Calculated properties

When perovskite-structured PbTiO3 (fully relaxed, space group P4mm) is calculated with PBEsol (remark: not checked against measurements; functionals give different forms of the perovskite cell), the softest optical mode frequency at Γ (20 atoms per cell, LO-TO splitting not included) is 51 cm⁻¹ and the highest long-wavelength optical phonon frequency (20-atom cell, no longitudinal-transverse splitting) is 833 cm⁻¹.